Within HSE06 hybrid DFT, the N dopant at the O site of amorphous In-Zn-O with cation ratio In:Zn = 1:3 (O site, d(O–Zn) = 1.92, 2.15 Å and d(O–In) = 2.17, 2.43 Å in the pristine structure) (remark: a learned potential made the glass; not checked against measurements, and a related check on crystals missed; a single hole may be bound too weakly; one site in one model; includes a lasting rearrangement of the glass) is found to have an effective two-electron correlation energy (U_eff) of -0.42 eV.

Within r2SCAN meta-GGA, vacancy-mediated molybdenum diffusion in intermetallic RuTi [Pm-3m, No. 221] (Ti-site substitutional–vacancy pair, vacancy also on the Ti site) is found to have a net Bader charge of the Mo atom in the transition state of 0.68 e, a magnetic moment of Mo at the transition state of 0.0 μ_B, a defect relaxation volume in the saddle-point configuration of 0.2 Å³ and a minimum Mo-Ru distance at the transition state of 2.38 angstrom.

HfCl4 adsorbed on a full inhibitor layer of acetylacetone (enol) (bound by Hacac → C5H7O2* + ½ H2; 2.7 per nm²) on bare Co(0001) slab (1.47 nm² supercell) was studied in transition-state theory on optB88-vdW//r2SCAN+rVV10 (remark: not checked against measurements; with estimated vibrations), where its log10 of the molecular desorption rate constant in s⁻¹ at 150 °C equals 11.9 and its log10 of the molecular desorption rate constant in s⁻¹ at 250 °C equals 12.8.

Within RPBE, Ni segregant at the coincidence interface between Rh(111) and β-Si3N4(0001) (areal solute density 1/1.56 nm⁻², commensurate 25:3 surface cells, θ = 30°, ε(Si3N4) = 2%, 2%) (remark: the same calculation in r2SCAN missed its lab check; an idealized interface, with no sites tried inside the Si3N4) is found to have a Rice-Wang embrittlement energy per solute atom, signed negative for embrittlers and positive for cohesion enhancers, solute ending up on the Rh fracture surface of 0.20 eV.

the aqueous cleavage of the Al-O bond of Al(OH)2(H2O)-OSi(OH)3 (a cluster model of a silicate of Al) by NH2OH (by its O) (3 further explicit waters, etchant at 1 mol/L, a path on which the metal first binds the new group) was studied in ωB97M-V/C-PCM//B3LYP-D4 (remark: this method missed its lab check; includes the metal's uptake of water; the metal may hold too few waters; forms with a further bridge, which can be much lower, were left out), where its relative Gibbs energy of the pre-reactive complex (25 °C, separated reactants as zero) equals -35.5 kJ/mol, its first transition-state free energy referenced to the reactants at infinite separation (aluminum–oxygen bond formation, 25 °C) equals 13.5 kJ/mol, its ΔG of the first intermediate (bond unbroken, new non-aqua ligand on the metal) vs. separated reactants at 25 °C equals -29.8 kJ/mol, its G_rel of the 2nd TS (2 H transfers, T = 25 °C, zero at isolated reactants) equals 25.9 kJ/mol, its Gibbs free energy of the second intermediate (bond intact, new non-water ligand on the metal) relative to the separated reactants at 25 °C equals -2.8 kJ/mol and its free energy at 25 °C of the third activated complex (cleavage of the Al-O bond) with the separated reactants taken as zero equals 7.5 kJ/mol.

Within ωB97M-V/SMD//B3LYP-D4 with no outer waters and a literature proton hydration energy, the aqueous half-reaction [Co(H2O2)(O2)(H2O)4]⁺ + e⁻ ⇌ [Co(HO2)2(H2O)3] + H2O (ligand, in any protonation state: peroxide) (remark: this method missed its lab check; the method's mean absolute error on like measurements is 0.49 V; a ligand is largely a radical, so the oxidation state is only formal) is found to have a standard reduction potential E° versus the standard hydrogen electrode of 0.57 V.

Cl substituting for Co at the coincidence interface of B20 CoSi(001) with two sheets of graphene (most stable site, one solute atom per 0.77 nm², matched at 4:15 surface cells, rotated by 15°, graphene strained by 0.8% and -3%) was studied in r2SCAN+rVV10 (remark: an idealized interface, with no sites tried inside the graphene; may not be fully relaxed; the host has moments that may be an artifact; the interface was relaxed in a higher electronic state), where its distance from the Cl solute to the nearest Si atom equals 2.17 angstrom, its distance from the Cl solute to the nearest Co atom equals 2.27 angstrom, its distance from the Cl solute to the nearest C atom equals 2.74 angstrom, its Bader partial charge of the Cl impurity atom equals -0.74 e and its atomic volume of the Cl solute (Voronoi) equals 19.6 Å³.

wurtzite GaN with Ca on 25% of the cation sites and Hf on 25% of the cation sites (stress-free, one quasi-random Ga24Ca12Hf12N48 cell, single domain) was studied in r2SCAN+rVV10 (remark: not checked against measurements), where its elastic constant C11 equals 216 GPa, its elastic constant C12 equals 126 GPa, its elastic constant C13 equals 111 GPa, its elastic constant C33 equals 159 GPa and its elastic constant C44 equals 64 GPa.

Within dielectric-dependent range-separated hybrid r2SCAN, iron substituting for molybdenum next to one hydrogen adatom in free-standing monolayer 2H-MoS2 is found to have a lowest-energy charge state for a mid-gap Fermi level of 0.00 e, a largest stable q (signed) of 1 e and a stable charge state, min. of -1 e.

a N2_i molecule in a-In-Ga-Zn-O at an In:Ga:Zn atomic ratio of 2:2:1 (charge 0, as an N2 molecule, with N bonded to Zn at 2.25 Å, and N bonded to no metal) was studied in r2SCAN meta-GGA (remark: a learned potential made the glass), where its N–N bond distance equals 1.095 angstrom, its highest harmonic LVM wavenumber of the defect in a rigid host equals 2379 1/cm and its average Bader charge of those N atoms equals -0.03 e.

Within r2SCAN meta-GGA, interstitial Fe in ScAl7N8 [Cm] (an ordered alloy) (remark: a lower state may be missing) is found to have a no. of unpaired e⁻ (charge +3) of 1, a no. of unpaired e⁻ (charge +2) of 0.0, a no. of unpaired e⁻ (charge +1) of 3, a no. of unpaired e⁻ (charge 0) of 2, a no. of unpaired e⁻ (charge -1) of 1 and a m_loc(Fe), q = +3, PAW-sphere projection of 0.97 μ_B.

Within optB88-vdW//r2SCAN+rVV10, the reaction Ru(tmm)(CO)3 → Ru(CO)3* + tmm* (Ru(tmm)(CO)3 = tricarbonyl(trimethylenemethane)ruthenium) on bare W(110) slab (1.13 nm² supercell) (remark: not checked against measurements) is found to have a reaction energy to the adsorbed products relative to the separated reactants (annealed surface) of -5.16 eV.

Within PBE0-D3(BJ)//ωB97X-D3(BJ), the bimolecular oxidative-addition reaction between Ir(CH2CHCH2)(CO)2(g) and NH3(g) producing IrH(CH2CHCH2)(NH2)(CO)2(g) (remark: the same calculation in ωB97M-V missed its lab check on activation energies) is found to have an enthalpy of activation at 298 K (singlet pathway, from separated reactants) of 133.1 kJ/mol.

the gas-phase dissociative electron attachment e⁻ + GaCl2(NEt2) → GaCl2⁻ + NEt2 was studied in ωB97M-V//ωB97X-D3(BJ) (remark: not checked against measurements), where its thermodynamic threshold energy at 0 K equals 0.00 eV.

the decomposition of Al(CH3)* to Al* + CH3* over Mo(111) was studied in harmonic transition-state theory on RPBE//rev-vdW-DF2, where its log10 of the forward rate coefficient in s⁻¹ at 200 °C equals 11.3, its log10 of the forward rate coefficient in s⁻¹ at 300 °C equals 11.6, its log10 of the forward rate coefficient in s⁻¹ at 400 °C equals 11.9 and its common logarithm of the rate constant of the back reaction in s⁻¹ per site, at 300 °C and unit coverages equals 11.0.

Within r2SCAN meta-GGA, V_O with 2 added H near the a-Al2O3/a-InGaZn4O7 interface (in the amorphous InGaZn4O7, 2.2 Å away from interface 1) (remark: one site in one model; a lower structure may be missing; the passivant doesn't stay bonded at the defect; includes a wider rearrangement of the stack; not checked against measurements) is found to have a binding energy (positive if bound) relative to 2 separate atoms of interstitial H 6.9 Å into the amorphous InGaZn4O7, Fermi level at the VBM of amorphous InGaZn4O7 of -1.31 eV and a binding energy relative to 2 separated H interstitials 6.9 Å deep in amorphous InGaZn4O7 (positive for binding), with the Fermi level at the a-InGaZn4O7 midgap of -1.31 eV.

the aqueous equilibrium C3H12N2²⁺ ⇌ C3H11N2⁺ + H⁺ (ligand, in any protonation state: 1,3-diaminopropane) was studied in DLPNO-CCSD(T)/CBS//B3LYP-D4 plus ωB97M-V/SMD solvation with no outer waters and a literature proton hydration energy (remark: the same calculation in ωB97M-V/SMD missed its lab check; the method's mean absolute error on like measurements is 3.2 log units), where its pKa value at 25 °C equals 7.5.

Within LAK + Boltzmann transport with a constant mean free path, intermetallic Ca3Ag2Al7 [R-3m, No. 166] (r2SCAN-relaxed structure) (remark: the same calculation in r2SCAN missed its lab check; the mean Hall coefficient's sign depends on the scattering that is assumed) is found to have a weak-field ordinary Hall coefficient at 295 K with the magnetic field along the a axis of -1.85 ×10⁻¹⁰ m³/C, a weak-field ordinary Hall constant at 295 K for a c-axis field (positive if hole-like) of 1.76 ×10⁻¹⁰ m³/C and a directional mean of the ordinary Hall coefficient for ωcτ ≪ 1 at 295 K (RH < 0 for electrons) of -0.643 ×10⁻¹⁰ m³/C.

an isolated pair of neutral Mn and Hf atoms (lowest electronic state found, classical scattering by the repulsive part of the potential, by centre-of-mass energy) was studied in scalar-relativistic PBE0 (remark: not checked against measurements), where its momentum-transfer cross section at 100 eV equals 3.78 Å², its momentum-transfer cross section at 300 eV equals 2.52 Å², its momentum-transfer cross section at 1000 eV equals 1.49 Å² and its momentum-transfer cross section at 3000 eV equals 0.822 Å².

A Zn atom (bonded to 3 O; to 5 O without the defect; 2.40 Å from the defect) at an O vacancy holding one H (charge -1; as H on metal; the missing O was bonded to 2 Ga and 1 Zn; nearest metals Ga at 1.7 Å, Ga at 1.9 Å, Zn at 2.4 Å, Ga at 2.6 Å and Ga at 3.7 Å) in amorphous In-Ga-Zn oxide (In:Ga:Zn = 2:1:1) was studied in r2SCAN meta-GGA (remark: such values missed their lab check; a learned potential made the glass; the structure isn't a minimum in HSE06; metals trap two of the electrons, and in HSE06 such forms are almost never as stable as charge +1), where its nuclear quadrupole coupling constant C_Q of ⁶⁷Zn equals -24.3 MHz and its η (EFG) equals 0.53.

Within r2SCAN+SOC + Boltzmann transport with a constant relaxation time, Cu5Sn2Te7 [C2] (r2SCAN structure, axes b < c < a) (remark: the same calculation in r2SCAN missed its lab check on Hall coefficients for a constant mean free path; without dispersion, so weakly bound layers or chains may lie too far apart) is found to have a directional mean of the ordinary Hall coefficient for ωcτ ≪ 1 at 295 K (RH < 0 for electrons) of 8.58 ×10⁻¹⁰ m³/C.

AlN (wurtzite), Mg content 25% and Ta content 12.5% of cation sites ((0001) film, -1% biaxial strain, one Al30Mg12Ta6N48 SQS) was studied in r2SCAN+rVV10 (remark: this method missed its lab check), where its thickness coupling coefficient kt² equals 11.0 %.

A vacancy of As next to interstitial H in CuAu-I ordered InGaAs2 [P-4m2] (In and Ga in alternate (001) planes (the real alloy is mostly random), charge 0, atom: Ga with 1 H at 1.57 Å and 3 As at 2.46 Å, 1.6 Å from the defect) was studied in PBEsol ΔSCF on r2SCAN geometries (remark: such values missed their lab check, which had only other elements; one k-point can split like atoms by about 0.3 eV), where its Ga 2p binding energy shift with respect to the pristine bulk equals -0.37 eV.

Within r2SCAN + Boltzmann transport with a constant mean free path, intermetallic Ca2Pt2Cd [Immm, No. 71] (r2SCAN-optimized geometry with lattice parameters a < b < c) (remark: this method missed its lab check) is found to have a weak-field ordinary Hall coefficient at 295 K with the magnetic field along the a axis of -0.872 ×10⁻¹⁰ m³/C, an ordinary RH at 295 K (H ∥ b, low-field limit, negative if electron-like) of -2.14 ×10⁻¹⁰ m³/C, a weak-field ordinary Hall constant at 295 K for a c-axis field (positive if hole-like) of -1.31 ×10⁻¹⁰ m³/C and a directional mean of the ordinary Hall coefficient for ωcτ ≪ 1 at 295 K (RH < 0 for electrons) of -1.44 ×10⁻¹⁰ m³/C.